r2SCAN meta-GGA predicts that tetragonal GaCuIn2 (space group P4/mmm, tetragonal) (remark: doubtful: the cell and its end members may not have kept one structure) has a mixing enthalpy with respect to Pm-3m In3Ga and Pm-3m Cu3Ga of 179.0 meV atom⁻¹.